compound & space group & system & theory & remark & result \\
\hline
gallium arsenide & F-43m, No. 216 & O substituting for As at the (111) coherent twin boundary, rotational twin, +1 charge state, energy zero at its bulk site on the lower-energy side of the polar interface & r2SCAN (VASP) & not checked against measurements; uncertain by about 0.005 eV from the potential step across the fault & site energy at 1.2 Å from the fault center toward the cation face (hexagonal stacking) -0.051 eV; site energy at 2.1 Å from the fault center toward the anion face (cubic stacking) 0.009 eV; relative energy of the site with local cubic stacking 4.5 Å from the fault midplane on the cation-face side 0.008 eV; site energy at 5.3 Å from the fault center toward the anion face (cubic stacking) -0.001 eV \\
Si & Fd-3m & interstitial K at the intrinsic stacking fault on (111), charge +1, relative to its lowest site in the bulk & r2SCAN (VASP) & not checked against measurements & E_seg (9.9 Å from the fault midplane, coordinated by 5 Si) 0.486 eV \\
boron arsenide & F-43m, No. 216 & C substituting for As at the (111) coherent twin boundary, rotational twin, -1 charge state, energy zero at its bulk site on the lower-energy side of the polar interface & r2SCAN (VASP) & not checked against measurements; uncertain by about 0.005 eV from the potential step across the fault & site energy at 1.1 Å from the fault center toward the cation face (hexagonal stacking) 0.112 eV; site energy at 1.7 Å from the fault center toward the anion face (cubic stacking) 0.035 eV; relative energy of the site with local cubic stacking 3.8 Å from the fault midplane on the cation-face side 0.015 eV; site energy at 4.5 Å from the fault center toward the anion face (cubic stacking) 0.028 eV; relative energy of the site with local cubic stacking 6.6 Å from the fault midplane on the cation-face side 0.003 eV \\
CdSe & P63mc & Ag on Cd's site at the I2 stacking fault on (0001), charge -1, relative to its site in the bulk on the polar fault's lower-energy side & r2SCAN (VASP) & not checked against measurements; uncertain by about 0.01 eV from the potential step across the fault & relative energy of the site with local cubic stacking 0.4 Å from the fault midplane on the cation-face side 0.011 eV; site energy at 3.1 Å from the fault center toward the anion face (cubic stacking) 0.041 eV; site energy at 4.0 Å from the fault center toward the cation face (hexagonal stacking) -0.004 eV; site energy at 11.1 Å from the fault center toward the cation face (hexagonal stacking) 0.000 eV \\
ruthenium & P63/mmc, No. 194 & foreign Co atom on the (0001) crystal face, close-packed B step with a triangular microfacet, on unreconstructed stepped (01-19) with terraces averaging 10.5 Å wide between alternating A- and B-type steps, one Co every 8.1 Å along the step, referenced to substitutional Co on a mid-terrace top-layer Ru site & RPBE on rescaled PBEsol geometries & not checked against measurements & relative energy of the solute on a step-edge Ru lattice site -0.12 eV; site energy for substitution of a top-layer Ru atom at the foot of the step 0.21 eV; energy of the adatom site at the step, with the extra Ru atom at its bulk chemical potential 0.23 eV; terrace adatom site energy E_site (bulk reference for the extra host Ru atom) 0.82 eV \\
silicon carbide & P63mc, No. 186 & substitutional Te on the Si site at the (5,3) triple Shockley stacking fault on the (0001) plane, 4H, Zhdanov notation read toward the Si face, charge state 0, relative to the same defect on the bulk cubic site & HSE06 on r2SCAN geometries (VASP) & not checked against measurements & site energy at 0.9 Å from the fault center toward the anion face (cubic stacking) -0.276 eV; site energy at 1.6 Å from the fault center toward the cation face (hexagonal stacking) -0.137 eV; site energy at 3.5 Å from the fault center toward the anion face (cubic stacking) -0.357 eV \\
aluminum & Fm-3m, No. 225 & foreign Ag atom on the (111) crystal face, (332) vicinal, no reconstruction, step B (close-packed, triangular microfacet), 13.1 Å terraces, 1 Ag/8.5 Å of step, vs. first-layer Ag_Al at mid-terrace & RPBE on rescaled PBEsol geometries & not checked against measurements; sensitive to the k-mesh & relative energy of the solute on a step-edge Al lattice site -0.28 eV; site energy for substitution of a top-layer Al atom at the foot of the step 0.09 eV; energy of the adatom site at the step, with the extra Al atom at its bulk chemical potential -0.09 eV; terrace adatom site energy E_site (bulk reference for the extra host Al atom) 0.46 eV \\
copper & Fm-3m, No. 225 & foreign Pd atom on the (111) crystal face, (332) vicinal, no reconstruction, step B (close-packed, triangular microfacet), 11.7 Å terraces, 1 Pd/7.6 Å of step, vs. first-layer Pd_Cu at mid-terrace & r2SCAN+rVV10 on rescaled PBEsol geometries & not checked against measurements & relative energy of the solute on a step-edge Cu lattice site 0.06 eV; site energy for substitution of a top-layer Cu atom at the foot of the step 0.05 eV; energy of the adatom site at the step, with the extra Cu atom at its bulk chemical potential 0.53 eV; terrace adatom site energy E_site (bulk reference for the extra host Cu atom) 1.37 eV \\